Formula & Space group & Case & Theory & Remark & Result \\
\hline
LiNbS3 & R-3 & - & WC & - & electron effective mass 0.80 m_e \\
trigonal magnesium zinc oxide Mg$_{2}$ZnO$_{3}$ & P$\bar{3}$m1, No. 164 & -0.8% strain applied along the [1$\bar{1}$00] axis & LDA & doubtful & hole mass (harmonic mean over directions) 1.174 m_e \\
tetragonal ordered Hf$_{0.5}$Zr$_{0.5}$O$_{2}$ & P$\bar{4}$m2, No. 115 & +1% strain applied along the [001] axis & GGA-PBE & without LO-TO splitting & highest zone-center phonon 641 cm-1 \\
orthorhombic ordered Mg$_{0.25}$Zn$_{0.75}$O & Pmc2$_{1}$, No. 26 & Pmc21 ordering, 33% unlike pairs & SevenNet-0 (machine-learned potential) & - & energy relative to the Pmn21 order 0.809 meV/atom \\